DFT results

With r2SCAN meta-GGA, we obtain for the (001) surface of ScPtGe (Pnma) (11.1 Å film) a mean distance to the nearest neighbour of 2.571 Å, a distance between the film's outermost nuclei of 9.756 Å and a shortest distance between two atoms of 2.460 Å.
Calculations on a neutral S vacancy in Hf3Sn2S2Se8 (P-3m1) (45-atom cell, from the pure elements) with rVV10 yield a formation energy of 1.21 eV.
With HSE06 hybrid DFT, we obtain for a neutral Sb vacancy (site 1 of 4) in Ga5Al2Sb7 (P1) (28-atom cell, from the pure elements) (remark: doubtful: it includes the strain energy of another functional's geometry) a formation energy of 3.74 eV.
With PBEsol+DMFT, we obtain for Co5Ni (Pm) a largest lasting moment of a d shell in the paramagnet of 0.859 μB, a largest instantaneous moment of a d shell of 1.631 μB and a mass enhancement of the quasiparticles of 2.226.
With PBEsol+SOC, we obtain for ZnNdAsO (No. 129) a net magnetic moment of 0.74 μB per atom.
Calculations on Ru replacing Ta in 2H-tantalum diselenide (No. 194) (1 in 8) with r2SCAN+D3(BJ) yield a lattice constant a of 3.424 Å, a lattice constant c of 12.96 Å, a mean distance from the doped site to its 6 nearest neighbours of 2.535 Å and a change in volume per atom of -1.396 %.
Calculations on Ag2CdSiSeTe3 (Cm) with HISS+SOC yield a theoretical smallest direct gap of 1.266 eV and a hole mass (harmonic mean over directions) of 0.248 m_e.
With vdW-DF2, we obtain for the (110) surface of CoAgCu (C2/m) (10.1 Å film) a work function of 4.55 eV.
Calculations on Ti2Pt2S6TeSe (P1) with r2SCAN+D3(BJ) yield a density of 6.052 g/cm³, a mean distance to the nearest neighbour of 2.388 Å, a lattice constant a of 6.629 Å, a lattice constant b of 6.891 Å, a lattice constant c of 6.899 Å and a mean distance from Se to its 3 nearest neighbours of 2.542 Å.
With HSE06 hybrid DFT, we obtain for Se substituting for O (next to 1 Ti) in Ruddlesden-Popper Sr2TiO4 (I4/mmm) (12.5% Se) a lattice constant a of 3.859 Å, a lattice constant c of 16.52 Å, a mean distance from the doped site to its nearest neighbour of 3.032 Å and a change in volume per atom of 30.15 %.
Calculations on MoV<sub>3</sub> (No. 63) with PET-OMat-S (machine-learned potential) yield a volume of 14.0 Å³ per atom.
Calculations on LiKO(001) (No. 64) (9.6 Å film) with WC yield an ionization potential of 3.76 eV.
With r2SCAN meta-GGA, we obtain for a neutral Rh-on-Co antisite in Al<sub>3</sub>CoRh<sub>2</sub> (No. 123) (24-atom cell) a density of states within about 0.4 eV of the Fermi level of 0.231 states/eV per atom, a spin polarisation near the Fermi level of 28.18 %, a net spin moment of the cell of 1.552 μB and a largest spin moment on one atom of 0.802 μB.
Calculations on TaMo2BC (Pmc21) with TM yield a formation energy of -0.16 eV per atom.
With r2SCAN+SOC, we obtain for Mn replacing Si (site 1 of 2) in hexagonal palladium silicide (16.7% Mn) a density of states within about 0.4 eV of the Fermi level of 0.309 states/eV per atom, a net spin moment of the cell of 4.773 μB, a largest spin moment on one atom of 4.192 μB and a largest orbital moment on one atom, in size of 0.005 μB.
Calculations on Ti<sub>2</sub>HfSiO<sub>8</sub> (No. 35) with DFT-LDA yield a hole mass (harmonic mean over directions) of 2.138 m_e.